Computed values

With r2SCAN with HSE06 band edges, we obtain for a substitutional nitrogen impurity at the oxygen site in zircon ScVO4 (growth conditions giving the lowest defect formation energy) (remark: further charges may be stable) a defect formation energy at mid-gap of 3.54 eV.

With r2SCAN with HSE06 band edges, we obtain for a substitutional aluminum impurity at the zirconium site in CaZrV2O8 (space group I-4m2) (growth conditions giving the lowest defect formation energy) a defect formation energy at mid-gap of 2.97 eV.

Calculations on a substitutionally disordered alloy of Ta5Si2.25Ga0.75 (space group I4/mcm) with r2SCAN yield a mean separation between nearest-neighbor tantalum and silicon atoms of 2.67 Å, a mean separation between nearest-neighbor tantalum and gallium atoms of 2.70 Å, an average Si–Si nearest-neighbor distance of 2.41 Å and a mean separation between nearest-neighbor silicon and gallium atoms of 2.42 Å.

With r2SCAN, we obtain for a (100)-oriented surface of ErCoGa5 (space group P4/mmm) (outermost layer a half layer of Ga, subsurface ErCoGa2) a scalar surface stress ½ Tr f (positive if tensile) of 1.8 N/m.

Calculations on FePS (space group P21/c) with r2SCAN yield a Fe–S nearest-neighbor distance of 2.18 Å and a P–S nearest-neighbor distance of 2.22 Å.

With r2SCAN with HSE06 band edges, we obtain for a substitutional lithium impurity at the strontium site in Ba2SrTeO6 (space group R-3) a zero-phonon line for electron capture in charge state 0 of 4.23 eV, a reorganization energy for electron capture by the q = 0 defect of 1.36 eV, an avg. phonon energy (e⁻ capture at q = 0) of 51 meV, a Huang–Rhys factor (lower bound) for electron capture in the 0 charge state of 26.6, a classical activation energy for non-radiative electron capture by a centre of charge 0 of 1.51 eV and a peak photon energy emitted if electron capture by the 0 charge state is radiative of 2.86 eV.

Calculations on a (101)-oriented surface of SrZn2Ge2 (space group I4/mmm) (outermost layer a half layer of Sr, subsurface Zn) with r2SCAN yield a work function of 2.6 eV.

Calculations on a (100)-oriented surface of Ca4Ni2Zn3 (space group C2/m) (outermost layer Ca, subsurface Zn) with r2SCAN yield a γ_surf of 0.6 J/m².

Calculations on Er on Mg's site in MgBeSe2 (space group I-42d) (in the growth that favours it most) with r2SCAN with HSE06 band edges (remark: further charges may be stable) yield an energy of formation for net charge +1 with the electron chemical potential at the VBM of -0.68 eV, an energy of formation for net charge 0 with the electron chemical potential at the VBM of 2.41 eV, an energy of formation for net charge -1 with the electron chemical potential at the VBM of 6.09 eV and an energy of formation for net charge -2 with the electron chemical potential at the VBM of 10.44 eV.

With r2SCAN, we obtain for the (132) surface of Cu2SnO3 (space group Imm2) (ending in CuO over SnO2) a work function of 5.2 eV.

Calculations on a (001)-oriented surface of PrPd2Si2 (space group I4/mmm) (outermost layer a half layer of Pr, subsurface Si) with r2SCAN yield a perpendicular relaxation of the outermost praseodymium atoms away from the slab's central plane of -0.24 Å.

Calculations on As on S's site in DyPS4 (space group I41/acd) (site 32g at 0.09 0.11 0.0, in the growth that favours it most) with r2SCAN with HSE06 band edges (remark: further charges may be stable) yield a defect formation energy at mid-gap of 1.82 eV.

With r2SCAN, we obtain for a (010)-oriented surface of TaO2 (space group Pbca) (outermost layer a half layer of O, subsurface Ta, O, O, Ta, 2 O and Ta) a work function of 5.0 eV.

With r2SCAN+rVV10 with HSE06 band edges, we obtain for interstitial H in In2MoO4(TeO3)2 (space group P21/c) (in the growth that favours it most) a defect formation energy at mid-gap of 0.53 eV.

Calculations on Mn on Ga's site in NaGaO2 (space group Pna21) with HSE06 yield a transition level ε(1+/2+) measured from the VBM of 0.69 eV, a transition level ε(1+/2+) measured down from the CBM of 3.96 eV, a transition level ε(0/1+) measured from the VBM of 1.88 eV, a transition level ε(0/1+) measured down from the CBM of 2.78 eV, a transition level ε(1−/0) measured from the VBM of 3.59 eV and a transition level ε(1−/0) measured down from the CBM of 1.06 eV.

With HSE06, we obtain for an interstitial hydrogen atom in Ruddlesden–Popper Nd2Ti2O5S2 (remark: 4f levels left out) a transition level ε(0/1+) measured from the VBM of 2.03 eV and a transition level ε(0/1+) measured down from the CBM of 0.00 eV.